When Si on Hf's site near the interface of monoclinic HfO2(001) on amorphous SiO2 (interface 1, 1.3 Å deep in monoclinic HfO₂, 7 bonds to O) is calculated with TASK (remark: one site in one model; shallow levels aren't counted), the stable charge q for EF at the VBM of monoclinic HfO₂ is 2 e and the lowest-formation-energy charge state for EF at the conduction band edge of m-HfO₂ is -2 e.